Computed values

Crystal, System, Method, Remark, Result
a-InGaZnO₄ cooled at a rate of 3 × 10¹² K/s, "Zn atom (neighbours O at 1.92, 2.13 and 2.14 Å; H at 1.64 Å; nearest metal In at 2.95 Å; 1.64 Å from the defect) at an O vacancy holding one H (charge +1; as H on metal; the missing O was bonded to 1 In, 1 Ga and 2 Zn; nearest metals Zn at 1.8 Å, In at 2.2 Å, Zn at 2.3 Å, Zn at 3.0 Å and Ga at 3.1 Å)", LAK on r2SCAN geometries, such values missed their lab check; a learned potential made the glass, ⁶⁷Zn quadrupole coupling C_Q (eQV_zz/h) -30.2 MHz; quadrupolar asymmetry 0.20
non-crystalline In-Zn oxide of metal composition In:Zn = 1:5, "Zn atom (bonded to 4 O at 1.89 to 2.05 Å), defect-free, quenched sample 2", r2SCAN, such values missed their lab check; a learned potential made the glass, ⁶⁷Zn quadrupole coupling C_Q (eQV_zz/h) -27.5 MHz; quadrupolar asymmetry 0.52
amorphous In-Ga-Zn oxide (In:Ga:Zn = 1:3:2), "Zn atom (bonded to 4 O at 1.92 to 2.11 Å), defect-free, quenched sample 2", LAK on r2SCAN geometries, such values missed their lab check; a learned potential made the glass, ⁶⁷Zn quadrupole coupling C_Q (eQV_zz/h) 27.9 MHz
a-In–Ga–Zn–O with cation ratio In:Ga:Zn = 2:1:2, "Zn atom (neighbours O at 1.93, 1.96, 2.03 and 2.06 Å; nearest metal Zn at 2.97 Å; 2.26 Å from the defect) at an O vacancy (charge +2; the missing O was bonded to 1 In, 1 Ga and 1 Zn; nearest metals Zn at 2.3 Å, Ga at 2.7 Å, In at 3.0 Å, In at 3.1 Å and Ga at 3.4 Å)", HSE06 on r2SCAN geometries, such values missed their lab check; a learned potential made the glass, ⁶⁷Zn quadrupole coupling C_Q (eQV_zz/h) -21.7 MHz; quadrupolar asymmetry 0.46